Relaxed structures from a DFT study of one Ne atom in amorphous Al3O3N

They can include metastable forms, forms that only their symmetry keeps from distorting, and reference structures, such as a clean host or a free molecule. Many lattices were held, and may come from another functional. Learned potentials proposed many of the starting structures, and made any amorphous part.

A cell of the film with one added Ne (48 Al, 16 N, 1 Ne and 48 O atoms), relaxed in r2SCAN+rVV10:
113
Lattice="10.8685 0.0318 0.322 0.03 10.8034 -0.1693 0.3227 -0.1764 10.2041" pbc="T T T"
Al 1.406 10.234 -0.024
Al 0.642 2.011 0.242
O 0.507 8.555 0.234
Al 3.574 8.396 0.443
Al 6.139 8.86 0.383
Al 9.312 10.301 0.413
O 7.857 0.54 0.491
Al 8.378 2.237 0.487
O 2.712 4.51 0.66
Al 7.209 4.846 0.678
Al 1.68 6.022 0.666
N 10.663 5.941 1.076
O 4.651 9.663 1.088
N 9.918 2.881 1.154
Al 5.645 2.095 1.444
N 7.118 3.204 1.507
N 2.521 7.348 1.648
O 7.679 6.145 1.774
O 1.56 10.126 1.788
Al 0.894 8.435 2.016
N 6.997 8.772 1.985
N 1.293 2.372 2.069
Al 2.703 3.536 2.132
O 9.55 10.301 2.142
Al 9.408 6.198 2.521
O 4.411 2.982 2.572
Al 5.587 9.768 2.642
O 5.784 0.805 2.661
O 5.224 5.675 2.846
Al 6.501 7.09 2.921
Al 1.628 0.784 2.972
Al 3.593 6.511 3.014
Al 8.549 8.98 2.952
Al 10.527 3.16 3.067
Al 7.972 3.337 3.131
N 10.152 7.806 3.139
O 2.545 4.937 3.24
O 4.813 8.06 3.198
O 9.233 4.594 3.255
O 9.094 2.058 3.53
Al 5.091 4.202 3.815
Al 9.577 0.427 3.872
O 3.037 0.918 3.892
Al 4.674 1.117 3.988
O 7.801 7.447 4.098
O 6.634 3.385 4.311
N 0.38 0.559 4.361
O 2.199 8.925 4.353
O 5.15 10.206 4.403
N 0.286 3.579 4.481
Al 3.967 8.704 4.622
N 8.711 9.931 4.552
O 3.415 6.895 4.884
Al 2.059 4.291 4.957
Al 9.416 8.062 5.004
Al 0.95 9.918 5.163
N 4.022 4.226 5.315
O 6.04 6.249 5.447
Al 1.664 7.423 5.425
Al 0.59 2.052 5.484
O 5.054 1.658 5.706
Al 10.374 4.959 5.785
O 9.24 6.324 5.777
O 10.959 8.424 5.769
Al 6.694 2.497 5.862
N 1.187 5.664 5.941
O 2.132 2.657 6.041
Al 4.491 5.845 6.048
O 8.188 1.594 6.065
Al 7.507 6.837 6.092
Al 8.164 10.418 6.211
O 4.098 9.145 6.281
Al 5.054 10.661 6.335
Al 3.784 2.838 6.494
O 8.049 8.519 6.488
O 1.366 10.353 6.855
O 9.433 4.197 7.148
O 2.057 7.85 7.151
O 6.596 0.065 7.264
O 10.539 1.734 7.303
O 6.653 3.371 7.324
Al 8.934 2.517 7.406
Al 2.854 9.432 7.541
Al 1.314 6.356 7.648
Ne 5.54 8.252 7.717
O 9.207 10.245 7.741
O 3.848 0.243 7.784
O 4.542 5.857 7.764
N 7.563 6.651 8.109
Al 10.768 0.226 8.217
Al 8.983 5.538 8.223
N 3.95 2.998 8.321
Al 8.286 8.517 8.287
O 10.506 6.483 8.58
Al 5.754 3.204 8.809
Al 5.885 6.172 8.799
O 8.275 1.987 8.93
Al 7.127 0.452 9.117
Al 2.722 4.054 9.115
O 2.159 5.757 9.053
O 6.996 9.448 9.139
Al 3.952 1.286 9.16
O 1.111 3.311 9.263
O 3.037 9.112 9.337
N 5.681 1.558 9.838
O 8.947 4.621 9.754
O 6.162 4.664 9.761
O 9.275 8.482 9.859
N 11.057 0.198 10.022
O 2.571 0.929 10.139
O 5.387 7.315 10.098
Al 10.524 7.267 10.193
Al 10.579 4.186 10.39

A cell of the film (48 Al, 16 N and 48 O atoms), relaxed in r2SCAN+rVV10:
112
Lattice="10.8685 0.0318 0.322 0.03 10.8034 -0.1693 0.3227 -0.1764 10.2041" pbc="T T T"
Al 1.397 10.229 -0.057
Al 0.628 2.001 0.216
O 0.471 8.548 0.173
Al 3.557 8.381 0.442
Al 6.112 8.867 0.355
Al 9.302 10.27 0.383
O 7.837 0.5 0.461
Al 8.375 2.203 0.471
O 2.685 4.49 0.627
Al 1.666 5.999 0.638
Al 7.189 4.82 0.653
N 10.647 5.931 1.033
N 9.906 2.88 1.128
O 4.625 9.643 1.1
Al 5.625 2.055 1.442
N 7.111 3.168 1.482
N 2.493 7.334 1.638
O 7.669 6.113 1.763
O 1.547 10.094 1.767
Al 0.837 8.412 1.939
N 1.291 2.347 2.036
N 6.975 8.754 1.96
Al 2.704 3.517 2.098
O 9.545 10.274 2.112
O 4.414 3.01 2.479
Al 9.401 6.168 2.481
O 5.761 0.765 2.695
Al 5.554 9.719 2.651
O 5.213 5.666 2.812
Al 1.652 0.764 2.944
Al 6.497 7.063 2.906
Al 8.525 8.97 2.933
Al 10.533 3.145 3.042
Al 3.584 6.498 3.002
Al 7.978 3.304 3.104
N 10.124 7.783 3.093
O 9.234 4.572 3.236
O 2.54 4.919 3.213
O 4.827 8.045 3.234
O 9.114 2.029 3.497
Al 9.617 0.401 3.842
O 3.074 0.952 3.834
Al 5.091 4.169 3.759
Al 4.7 1.03 4.069
O 7.785 7.464 4.088
N 0.42 0.532 4.349
O 6.637 3.359 4.281
N 0.29 3.566 4.457
N 8.737 9.925 4.529
O 5.163 10.149 4.5
O 2.398 8.992 4.566
Al 4.12 8.587 4.783
Al 2.067 4.273 4.931
O 3.433 6.837 4.877
Al 9.447 8.062 4.968
Al 1.039 9.928 5.188
N 4.036 4.186 5.276
O 6.051 6.217 5.389
Al 1.713 7.419 5.421
Al 0.597 2.041 5.458
O 5.089 1.631 5.729
O 11.028 8.422 5.664
Al 10.378 4.957 5.754
O 9.247 6.337 5.753
Al 6.712 2.495 5.851
N 1.193 5.655 5.91
O 8.223 1.61 6.036
O 2.14 2.637 6.016
Al 4.518 5.794 6.02
Al 7.495 6.866 6.034
Al 8.223 10.43 6.193
Al 5.162 10.54 6.401
Al 3.798 2.804 6.458
O 8.045 8.537 6.455
O 4.423 8.889 6.501
O 1.413 10.313 6.896
O 9.436 4.193 7.118
O 2.086 7.815 7.145
O 6.678 0.106 7.268
O 10.563 1.71 7.286
O 6.654 3.369 7.315
Al 8.962 2.507 7.395
Al 2.957 9.337 7.549
Al 1.307 6.331 7.621
O 3.875 0.177 7.732
O 4.534 5.875 7.726
O 9.244 10.217 7.723
N 7.529 6.665 8.051
Al 10.799 0.203 8.209
Al 8.951 5.542 8.173
N 3.942 2.972 8.289
Al 8.233 8.509 8.251
O 10.489 6.478 8.532
Al 5.743 3.199 8.794
Al 5.865 6.198 8.759
O 8.293 1.97 8.914
O 2.148 5.73 9.025
Al 7.122 0.446 9.096
Al 3.951 1.252 9.109
Al 2.704 4.023 9.084
O 6.911 9.424 9.068
O 1.089 3.291 9.223
O 3.034 9.093 9.344
O 8.923 4.633 9.717
O 6.145 4.675 9.732
N 5.672 1.536 9.818
O 9.223 8.459 9.83
N 11.04 0.194 10.019
O 2.562 0.911 10.085
Al 10.488 7.25 10.144
O 5.36 7.329 10.052
Al 10.556 4.175 10.345

A cell of the film with one added Ne (48 Al, 16 N, 1 Ne and 48 O atoms), relaxed in r2SCAN+rVV10:
113
Lattice="10.7521 0.0574 -0.0054 0.0575 10.6092 -0.0894 -0.0056 -0.0897 10.7715" pbc="T T T"
Al 10.287 10.418 0.112
Al 5.243 0.332 0.288
Ne 0.418 5.453 0.32
O 6.845 1.048 0.603
O 8.888 6.728 0.649
O 0.193 8.553 0.625
Al 7.068 2.811 0.674
O 8.49 4.002 0.652
O 4.341 7.019 0.795
O 5.858 9.458 1.01
Al 2.514 0.344 1.348
O 4.067 1.279 1.286
Al 5.534 5.578 1.451
O 9.208 0.269 1.581
O 3.063 9.299 1.679
Al 7.478 10.312 1.669
Al 1.393 2.981 1.752
N 5.912 3.662 1.812
N 2.952 3.993 1.752
Al 1.44 8.423 1.844
Al 4.655 8.437 1.829
Al 4.345 2.809 2.237
Al 9.084 4.168 2.274
O 6.694 6.601 2.33
O 1.762 6.824 2.301
Al 8.368 7.121 2.335
O 8.412 8.856 2.424
O 0.052 3.745 2.51
O 1.794 1.454 2.58
Al 2.777 5.561 2.863
O 0.738 9.681 2.866
O 4.476 5.857 3.079
Al 9.703 10.025 3.069
O 6.72 0.346 3.23
O 8.235 2.948 3.2
N 9.246 5.744 3.322
O 5.183 8.482 3.54
Al 6.521 3.309 3.665
Al 1.048 0.538 3.969
O 10.103 1.07 3.953
O 4.833 2.595 3.969
Al 10.752 4.872 3.964
Al 5.776 6.726 4.042
Al 5.727 10.07 4.159
N 1.714 5.184 4.481
Al 9.063 2.249 4.688
N 6.619 4.819 4.676
O 7.438 7.429 4.722
O 9.599 9.316 4.726
O 4.118 0.179 4.81
Al 8.137 5.789 4.818
O 10.092 3.709 5.177
O 2.934 7.851 5.215
O 2.221 2.091 5.327
Al 4.095 1.984 5.477
O 7.528 2.08 5.537
Al 8.098 8.851 5.515
Al 3.113 9.571 5.491
N 1.425 10.244 5.477
Al 2.21 3.845 5.638
Al 1.742 6.669 5.574
O 6.714 9.985 5.687
O 5.138 6.565 5.794
Al 5.432 4.83 6.061
Al 10.721 9.261 6.233
N 3.859 3.937 6.363
O 8.911 5.799 6.399
O 0.35 7.368 6.376
Al 6.752 0.974 6.616
Al 1.322 1.083 6.677
O 10.438 1.677 6.717
Al 4.032 7.383 6.817
O 5.034 1.462 6.992
Al 10.389 3.41 6.965
O 4.051 9.197 6.981
N 9.007 8.797 7.113
O 1.309 4.009 7.207
O 2.512 6.407 7.266
O 6.301 4.563 7.615
Al 9.467 7.075 7.559
Al 8.045 4.906 7.686
O 1.017 9.326 7.892
Al 2.943 4.535 7.991
O 7.709 0.701 8.096
N 9.137 3.62 8.208
Al 1.354 7.609 8.212
N 2.113 1.205 8.309
Al 3.943 1.547 8.52
Al 4.981 9.141 8.505
Al 8.199 9.633 8.486
N 4.753 7.246 8.569
N 8.16 6.378 8.824
Al 8.516 2.1 8.924
O 10.672 6.994 8.929
O 6.68 8.841 8.883
Al 2.251 10.022 9.133
N 4.016 3.292 9.245
Al 5.731 4.027 9.241
Al 6.447 6.976 9.161
N 4.255 -0.041 9.524
O 2.458 8.201 9.525
Al 0.869 1.601 9.69
O 6.944 2.792 9.657
O 2.697 5.404 9.667
O 9.864 1.3 9.807
O 9.139 9.288 9.919
Al 3.6 6.92 9.958
Al 9.83 7.687 10.349
N 6.203 5.448 10.392
Al 8.071 5.391 10.446
Al 2.885 3.906 10.617
N 1.318 0.139 10.741
O 1.353 2.955 10.717

A cell of the film with one added Ne (48 Al, 16 N, 1 Ne and 48 O atoms), relaxed in r2SCAN+rVV10:
113
Lattice="10.7521 0.0574 -0.0054 0.0575 10.6092 -0.0894 -0.0056 -0.0897 10.7715" pbc="T T T"
Al 10.29 10.423 0.113
Al 5.258 0.323 0.288
O 6.856 1.039 0.617
O 8.488 3.96 0.634
O 8.962 6.658 0.649
O 0.211 8.584 0.614
Al 7.053 2.8 0.665
O 4.377 7.025 0.77
O 5.884 9.45 1.011
O 4.089 1.282 1.281
Al 2.531 0.363 1.353
Al 5.544 5.583 1.435
O 9.214 0.277 1.587
Al 1.387 2.986 1.738
N 2.947 3.991 1.74
O 3.098 9.316 1.657
Al 7.5 10.287 1.67
N 5.908 3.668 1.804
Al 1.483 8.447 1.797
Al 4.677 8.431 1.821
O 1.833 6.818 2.136
Al 4.338 2.813 2.226
Al 9.069 4.13 2.259
O 6.697 6.615 2.318
Al 8.384 7.087 2.316
O 8.482 8.823 2.411
O 0.038 3.724 2.5
O 1.829 1.477 2.583
Al 2.774 5.568 2.83
O 0.773 9.708 2.85
O 4.475 5.858 3.066
Al 9.724 10.057 3.074
O 8.212 2.922 3.199
O 6.765 0.288 3.253
N 9.212 5.687 3.315
O 5.177 8.476 3.541
Al 6.507 3.329 3.647
O 10.14 1.106 3.937
Ne 0.165 7.506 3.921
Al 1.08 0.563 3.977
O 4.835 2.587 3.96
Al 10.726 4.823 3.964
Al 5.775 6.728 4.037
Al 5.724 10.059 4.17
N 1.687 5.197 4.462
Al 9.047 2.229 4.682
N 6.608 4.822 4.676
O 7.45 7.435 4.724
O 4.11 0.174 4.809
Al 8.129 5.785 4.818
O 9.557 9.436 4.771
O 10.08 3.679 5.185
O 2.914 7.84 5.216
O 2.21 2.088 5.316
Al 4.092 1.987 5.473
Al 8.082 8.866 5.533
Al 3.105 9.562 5.494
N 1.421 10.244 5.488
O 7.538 2.058 5.562
Al 2.198 3.848 5.619
Al 1.732 6.655 5.608
O 6.679 9.973 5.717
O 5.136 6.57 5.789
Al 5.419 4.832 6.059
N 3.844 3.941 6.348
Al 10.696 9.309 6.279
O 8.926 5.796 6.392
O 0.368 7.392 6.448
Al 6.74 0.965 6.634
Al 1.328 1.085 6.689
O 10.44 1.66 6.755
Al 4.032 7.378 6.821
O 5.023 1.471 6.994
Al 10.376 3.396 6.974
O 4.035 9.19 6.988
N 8.995 8.787 7.13
O 1.294 4.016 7.189
O 2.516 6.399 7.275
O 6.293 4.561 7.607
Al 9.473 7.07 7.574
Al 8.038 4.906 7.673
O 0.985 9.363 7.93
Al 2.924 4.549 7.985
O 7.698 0.685 8.113
N 9.12 3.617 8.217
Al 1.338 7.633 8.216
N 2.116 1.225 8.32
Al 3.943 1.564 8.528
Al 4.971 9.134 8.511
Al 8.189 9.618 8.509
N 4.75 7.234 8.571
N 8.158 6.373 8.814
Al 8.502 2.09 8.929
O 6.668 8.832 8.903
O 10.68 6.982 8.955
Al 2.252 10.047 9.144
N 3.996 3.319 9.243
Al 5.723 4.031 9.237
Al 6.446 6.967 9.17
N 4.261 -0.033 9.524
O 2.464 8.225 9.516
O 6.913 2.771 9.649
Al 0.857 1.622 9.692
O 2.659 5.427 9.67
O 9.857 1.291 9.804
O 9.129 9.272 9.942
Al 3.585 6.928 9.958
N 6.229 5.436 10.389
Al 8.104 5.358 10.419
Al 9.855 7.678 10.37
Al 2.853 3.937 10.611
O 1.307 3.006 10.705
N 1.324 0.172 10.754

A cell of the film with one added Ne (48 Al, 16 N, 1 Ne and 48 O atoms), relaxed in r2SCAN+rVV10:
113
Lattice="10.7521 0.0574 -0.0054 0.0575 10.6092 -0.0894 -0.0056 -0.0897 10.7715" pbc="T T T"
Al 10.301 10.424 0.099
Al 5.272 0.388 0.248
O 8.518 3.973 0.647
O 9.023 6.639 0.632
O 0.244 8.576 0.591
O 6.84 1.091 0.718
Al 7.076 2.841 0.68
O 4.391 7.046 0.775
O 4.014 1.47 1.034
O 5.864 9.517 1.025
Al 2.531 0.399 1.227
Al 5.575 5.628 1.418
O 9.229 0.28 1.576
O 3.077 9.342 1.597
Al 1.393 2.997 1.728
N 2.926 4.045 1.73
Al 7.514 10.288 1.693
N 5.909 3.724 1.785
Al 1.468 8.462 1.818
Al 4.668 8.464 1.821
Al 4.326 2.89 2.169
Al 9.096 4.155 2.273
O 6.739 6.626 2.318
O 1.797 6.864 2.272
Al 8.436 7.086 2.288
O 8.512 8.807 2.345
O 1.838 1.454 2.531
O 0.055 3.729 2.516
Al 2.788 5.595 2.845
Ne 4.47 0.284 2.86
O 0.747 9.688 2.857
O 4.496 5.885 3.058
Al 9.708 10.029 3.069
O 8.195 2.955 3.195
N 9.26 5.727 3.325
O 6.942 0.16 3.389
Al 6.488 3.404 3.607
O 5.188 8.496 3.55
Al 1.068 0.544 3.934
O 10.125 1.088 3.947
O 4.845 2.592 3.918
Al 10.761 4.854 3.976
Al 5.794 6.749 4.034
Al 5.819 10.007 4.301
N 1.726 5.2 4.464
Al 9.041 2.241 4.662
N 6.629 4.856 4.67
O 7.454 7.462 4.734
O 9.625 9.328 4.729
Al 8.154 5.822 4.811
O 4.243 0.182 5.055
O 10.098 3.683 5.177
O 2.957 7.875 5.222
O 2.27 2.11 5.305
Al 4.16 2.026 5.511
Al 8.147 8.861 5.547
N 1.454 10.272 5.455
O 7.585 2.059 5.608
Al 2.237 3.86 5.618
Al 1.767 6.684 5.558
Al 3.132 9.59 5.557
O 5.16 6.59 5.79
O 6.748 9.95 5.839
Al 5.455 4.859 6.065
Al 10.759 9.28 6.229
N 3.887 3.958 6.34
O 8.947 5.802 6.381
O 0.379 7.374 6.366
Al 6.785 0.983 6.687
Al 1.372 1.117 6.654
O 10.487 1.676 6.789
Al 4.054 7.378 6.832
Al 10.401 3.408 6.97
O 5.107 1.557 7.057
N 9.064 8.8 7.129
O 4.013 9.171 7.056
O 1.328 4.021 7.185
O 2.539 6.404 7.254
Al 9.52 7.075 7.55
O 6.33 4.581 7.609
Al 8.073 4.921 7.669
O 1.057 9.33 7.862
Al 2.953 4.563 7.979
O 7.737 0.692 8.159
N 9.152 3.637 8.231
Al 1.394 7.617 8.204
N 2.162 1.228 8.29
Al 3.98 1.587 8.534
Al 5.011 9.123 8.526
Al 8.23 9.617 8.498
N 4.793 7.217 8.573
N 8.207 6.389 8.806
Al 8.532 2.11 8.942
O 10.726 6.979 8.924
O 6.71 8.827 8.908
Al 2.286 10.043 9.082
N 4.015 3.355 9.231
Al 5.749 4.049 9.235
Al 6.494 6.968 9.162
N 4.302 -0.027 9.498
O 2.505 8.229 9.499
Al 0.871 1.623 9.646
O 6.931 2.777 9.666
O 2.664 5.447 9.668
O 9.871 1.312 9.817
O 9.162 9.266 9.929
Al 3.616 6.934 9.952
Al 9.894 7.672 10.344
Al 8.155 5.356 10.401
N 6.277 5.455 10.384
Al 2.857 3.946 10.597
N 1.318 0.154 10.673
O 1.325 2.992 10.692

A cell of the film with one added Ne (48 Al, 16 N, 1 Ne and 48 O atoms), relaxed in r2SCAN+rVV10:
113
Lattice="10.7521 0.0574 -0.0054 0.0575 10.6092 -0.0894 -0.0056 -0.0897 10.7715" pbc="T T T"
Al 10.275 10.312 0.069
Al 5.208 0.346 0.293
O 6.823 1.039 0.599
O 0.186 8.501 0.578
Al 7.055 2.805 0.71
O 8.466 4.014 0.706
O 8.913 6.689 0.707
O 4.31 7.008 0.821
O 5.811 9.448 0.994
Al 2.484 0.349 1.345
O 4.04 1.277 1.309
Ne 10.086 2.133 1.299
O 9.136 0.075 1.521
Al 5.514 5.543 1.5
O 3.025 9.296 1.684
Al 7.41 10.271 1.672
Al 1.386 3.023 1.788
N 2.968 3.985 1.771
Al 1.416 8.391 1.816
Al 4.618 8.432 1.838
N 5.925 3.638 1.868
Al 4.358 2.799 2.277
Al 9.088 4.226 2.327
O 1.727 6.788 2.271
O 6.675 6.574 2.357
Al 8.338 7.108 2.374
O 0.104 3.921 2.52
O 8.29 8.827 2.53
O 1.743 1.45 2.577
O 0.684 9.627 2.847
Al 2.763 5.558 2.871
O 4.456 5.853 3.104
Al 9.646 9.972 3.06
O 6.637 0.377 3.2
O 8.301 2.966 3.248
N 9.221 5.794 3.385
O 5.164 8.478 3.54
Al 6.577 3.216 3.769
Al 0.993 0.484 3.93
O 10.057 1.04 3.887
O 4.827 2.58 4.01
Al 10.761 4.974 3.989
Al 5.754 6.715 4.066
Al 5.686 10.074 4.154
N 1.734 5.218 4.507
N 6.602 4.789 4.714
O 9.577 9.305 4.734
O 4.083 0.177 4.829
Al 9.137 2.239 4.767
O 7.384 7.405 4.788
Al 8.106 5.774 4.867
O 10.103 3.786 5.174
O 2.92 7.876 5.234
O 2.205 2.118 5.341
Al 4.062 1.987 5.496
O 7.487 2.086 5.474
Al 8.069 8.842 5.514
Al 3.078 9.59 5.525
N 1.382 10.256 5.473
Al 1.745 6.686 5.598
Al 2.201 3.868 5.655
O 6.697 9.996 5.664
O 5.099 6.552 5.811
Al 5.414 4.824 6.091
Al 10.699 9.238 6.231
N 3.84 3.938 6.402
O 0.323 7.352 6.365
O 10.358 1.741 6.541
O 8.881 5.788 6.45
Al 6.722 0.982 6.591
Al 1.259 1.126 6.634
Al 4.022 7.393 6.84
O 5.01 1.465 7
Al 10.366 3.471 6.954
O 4.023 9.207 7.01
N 8.983 8.785 7.109
O 1.289 4.021 7.224
O 2.501 6.419 7.287
Al 9.457 7.072 7.569
O 6.282 4.58 7.659
Al 8.026 4.909 7.747
O 1.001 9.298 7.889
Al 2.922 4.537 8.017
O 7.679 0.7 8.068
N 9.118 3.598 8.209
Al 1.351 7.591 8.24
N 2.046 1.216 8.285
Al 3.894 1.558 8.516
Al 4.952 9.149 8.534
Al 8.175 9.628 8.475
N 4.737 7.25 8.596
Al 8.48 2.085 8.919
N 8.157 6.387 8.89
O 10.678 6.929 8.922
O 6.654 8.852 8.893
Al 2.22 10.023 9.124
Al 6.427 6.98 9.196
N 3.988 3.292 9.265
Al 5.707 4.023 9.275
N 4.208 -0.022 9.53
O 2.447 8.207 9.542
O 9.841 1.235 9.724
Al 0.838 1.604 9.702
O 6.938 2.799 9.685
O 2.662 5.408 9.691
O 9.133 9.209 9.871
Al 3.58 6.917 9.983
Al 9.806 7.606 10.328
N 6.173 5.443 10.429
Al 8.035 5.387 10.509
Al 2.862 3.912 10.64
N 1.285 0.131 10.737
O 1.326 2.971 10.736
